Task: estimate the DFT-PBE result for GaAlP2 (R3m).
Answer: compression modulus 80 GPa

Q: What does PET-MAD-S 1.6+D3(BJ) (machine-learned potential) give for WMo3S8 (Pmm2)?
A: The compression modulus is 63 GPa.

Q: What does SevenNet-0 (machine-learned potential) give for orthorhombic NaLaSn2O6 (Imm2)?
A: The compression modulus is 134 GPa.

Q: What does r2SCAN+rVV10 give for 1T-PtS2?
A: The compression modulus is 50 GPa.